When an arsenic dopant on an oxygen site in β-Ga₂O₃ (S = 1/2 center of charge +2 and roughly C1 symmetry, on the O site coordinated by 3 Ga at 1.91 Å on average) is calculated with DD-PBE0 on HSE06 geometries (remark: this charge is never the stable one), the net unpaired spin on all arsenic atoms combined is 0.56 electrons, the net unpaired spin on all gallium atoms combined is 0.11 electrons and the net unpaired spin on all oxygen atoms combined is 0.33 electrons.
We ran r²SCAN on HSE06 geometries on a nitrogen dopant on an arsenic site adjacent to an arsenic vacancy defect in GaAs (0 charge state, S = 1/2, symmetry close to C1) (remark: this charge is never the stable one) and found that its net unpaired spin on all arsenic atoms combined is 0.31 electrons, its net unpaired spin on all gallium atoms combined is 0.61 electrons and its net unpaired spin on all nitrogen atoms combined is 0.08 electrons.
We ran r²SCAN on HSE06 geometries on an arsenic-vacancy complex in diamond (C) (charge state +1, total spin 1, approximate point group D3d) and found that its net unpaired spin on all arsenic atoms combined is -0.02 electrons and its net unpaired spin on all carbon atoms combined is 2.02 electrons.
When an arsenic dopant on a silicon site adjacent to a nitrogen dopant on an oxygen site in alpha-quartz SiO₂ (space group P3₂21) (-1 charge state, S = 1/2, symmetry close to C1) is calculated with r²SCAN on HSE06 geometries (remark: this charge is never the stable one), the net unpaired spin on all arsenic atoms combined is 0.37 electrons, the net unpaired spin on all nitrogen atoms combined is 0.10 electrons, the net unpaired spin on all oxygen atoms combined is 0.51 electrons and the net unpaired spin on all silicon atoms combined is 0.02 electrons.
We ran r²SCAN on HSE06 geometries on As on Si's site next to Pt on Si's site in diamond cubic Si (space group Fd-3m) (charge -1, spin 1, about C3v symmetry) (remark: the ground state is unsure; sensitive to the k-mesh) and found that its net unpaired spin on all arsenic atoms combined is 0.02 electrons, its net unpaired spin on all platinum atoms combined is 0.43 electrons and its net unpaired spin on all silicon atoms combined is 1.55 electrons.
We ran r²SCAN on HSE06 geometries on an arsenic dopant on a silicon site in β-Si₃N₄ (space group P6₃/m) (net charge 0, electron spin 1/2, roughly Cs local symmetry) (remark: this charge is never the stable one) and found that its net unpaired spin on all arsenic atoms combined is 0.30 electrons, its net unpaired spin on all nitrogen atoms combined is 0.61 electrons and its net unpaired spin on all silicon atoms combined is 0.09 electrons.
When an arsenic dopant on a silicon site adjacent to the carbon self-interstitial in 4H-SiC (4H, charge state 0, S = 1/2, hexagonal Si site, approximately Cs symmetry) is calculated with PBEsol on HSE06 geometries, the net unpaired spin on all arsenic atoms combined is 0.02 electrons, the net unpaired spin on all carbon atoms combined is 0.79 electrons and the net unpaired spin on all silicon atoms combined is 0.19 electrons.
We ran r²SCAN on HSE06 geometries on an arsenic dopant on an oxygen site in ZnO (net charge 0, electron spin 1/2, roughly Cs local symmetry) and found that its net unpaired spin on all arsenic atoms combined is 0.49 electrons, its net unpaired spin on all oxygen atoms combined is 0.30 electrons and its net unpaired spin on all zinc atoms combined is 0.21 electrons.
When an arsenic dopant on an oxygen site in monoclinic ZrO₂ (space group P2₁/c) (S = 1/2 center of charge +2 and roughly C1 symmetry, on the O site coordinated by 3 Zr at 2.09 Å on average) is calculated with DD-PBE0 on HSE06 geometries (remark: this charge is never the stable one), the net unpaired spin on all arsenic atoms combined is 0.51 electrons, the net unpaired spin on all oxygen atoms combined is 0.32 electrons and the net unpaired spin on all zirconium atoms combined is 0.17 electrons.
When As on N's site next to a vacancy of Ga in wurtzite GaN (space group P63mc) (charge -2, spin 1/2, about Cs symmetry) is calculated with r²SCAN on HSE06 geometries, the net unpaired spin on all arsenic atoms combined is 0.32 electrons, the net unpaired spin on all gallium atoms combined is 0.15 electrons and the net unpaired spin on all nitrogen atoms combined is 0.53 electrons.